crystal & space group & functional & result \\
\hline
tetragonal KCdIn$_6$ & P4/mmm, No. 123 & r2SCAN meta-GGA & Drude plasma frequency 3.96 eV; Fermi-surface rms average of v$_F$ 7.85 ×10⁵ m/s; resistivity–mean free path product (ρλ) 27.7 ×10⁻¹⁶ Ω m²; ω$_p$,min 2.45 eV; largest intraband plasma frequency 4.53 eV; best-axis ρλ 22.2 ×10⁻¹⁶ Ω m² \\
monoclinic Ag$_2$Zn$_4$Ga & C2/m, No. 12 & r2SCAN meta-GGA & Drude plasma frequency 6.88 eV; Fermi-surface rms average of v$_F$ 11.6 ×10⁵ m/s; resistivity–mean free path product (ρλ) 12.7 ×10⁻¹⁶ Ω m²; ω$_p$,min 6.66 eV; largest intraband plasma frequency 7.18 eV; best-axis ρλ 12.1 ×10⁻¹⁶ Ω m² \\
CsCl-type TiRh & - & r2SCAN meta-GGA & Drude plasma frequency 6.16 eV; Fermi-surface rms average of v$_F$ 3.98 ×10⁵ m/s; resistivity–mean free path product (ρλ) 5.45 ×10⁻¹⁶ Ω m² \\
hexagonal Co$_7$Ge$_4$ & P$\bar{6}$m2, No. 187 & r2SCAN meta-GGA & Drude plasma frequency 2.46 eV; Fermi-surface rms average of v$_F$ 2.11 ×10⁵ m/s; resistivity–mean free path product (ρλ) 18.3 ×10⁻¹⁶ Ω m²; ω$_p$,min 1.97 eV; largest intraband plasma frequency 2.67 eV; best-axis ρλ 15.3 ×10⁻¹⁶ Ω m² \\
monoclinic FeCo$_3$Ir & C2/m, No. 12 & r2SCAN meta-GGA & Drude plasma frequency 5.21 eV; Fermi-surface rms average of v$_F$ 4.24 ×10⁵ m/s; resistivity–mean free path product (ρλ) 9.21 ×10⁻¹⁶ Ω m²; ω$_p$,min 5.06 eV; largest intraband plasma frequency 5.34 eV; best-axis ρλ 8.10 ×10⁻¹⁶ Ω m² \\
EuMnO3 & Pnma & r²SCAN+U & Drude plasma frequency 1.63 eV; Fermi-surface rms average of v$_F$ 1.01 ×10⁵ m/s; resistivity–mean free path product (ρλ) 27.1 ×10⁻¹⁶ Ω m²; ω$_p$,min 1.54 eV; largest intraband plasma frequency 1.69 eV; best-axis ρλ 26.6 ×10⁻¹⁶ Ω m² \\
orthorhombic LaPt$_3$Ge & Cmcm, No. 63 & r2SCAN meta-GGA & Drude plasma frequency 3.56 eV; Fermi-surface rms average of v$_F$ 4.50 ×10⁵ m/s; resistivity–mean free path product (ρλ) 19.6 ×10⁻¹⁶ Ω m²; ω$_p$,min 2.57 eV; largest intraband plasma frequency 4.50 eV; best-axis ρλ 14.1 ×10⁻¹⁶ Ω m² \\
monoclinic W$_3$Al$_4$Ge$_2$ & C2, No. 5 & r2SCAN meta-GGA & Drude plasma frequency 2.85 eV; Fermi-surface rms average of v$_F$ 4.10 ×10⁵ m/s; resistivity–mean free path product (ρλ) 27.5 ×10⁻¹⁶ Ω m²; ω$_p$,min 2.23 eV; largest intraband plasma frequency 3.62 eV; best-axis ρλ 17.7 ×10⁻¹⁶ Ω m² \\
orthorhombic ordered Nb$_3$Sn$_{0.75}$Ge$_{0.25}$ & Pmmm, No. 47 & r2SCAN meta-GGA & Drude plasma frequency 2.89 eV; Fermi-surface rms average of v$_F$ 2.06 ×10⁵ m/s; resistivity–mean free path product (ρλ) 13.7 ×10⁻¹⁶ Ω m²; ω$_p$,min 2.86 eV; largest intraband plasma frequency 2.94 eV; best-axis ρλ 13.6 ×10⁻¹⁶ Ω m² \\
orthorhombic BaSi & Cmcm, No. 63 & r2SCAN meta-GGA & Drude plasma frequency 1.74 eV; Fermi-surface rms average of v$_F$ 3.84 ×10⁵ m/s; resistivity–mean free path product (ρλ) 73.4 ×10⁻¹⁶ Ω m²; ω$_p$,min 1.10 eV; largest intraband plasma frequency 2.49 eV; best-axis ρλ 41.3 ×10⁻¹⁶ Ω m² \\
monoclinic ordered PdSn$_{0.75}$Ge$_{0.25}$ & Pm, No. 6 & r2SCAN meta-GGA & Drude plasma frequency 5.02 eV; Fermi-surface rms average of v$_F$ 8.41 ×10⁵ m/s; resistivity–mean free path product (ρλ) 17.1 ×10⁻¹⁶ Ω m²; ω$_p$,min 4.57 eV; largest intraband plasma frequency 5.28 eV; best-axis ρλ 15.0 ×10⁻¹⁶ Ω m² \\
tetragonal Mg$_2$ZrSn & P4/mmm, No. 123 & r2SCAN meta-GGA & Drude plasma frequency 3.99 eV; Fermi-surface rms average of v$_F$ 5.92 ×10⁵ m/s; resistivity–mean free path product (ρλ) 20.1 ×10⁻¹⁶ Ω m²; ω$_p$,min 3.54 eV; largest intraband plasma frequency 4.20 eV; best-axis ρλ 18.3 ×10⁻¹⁶ Ω m² \\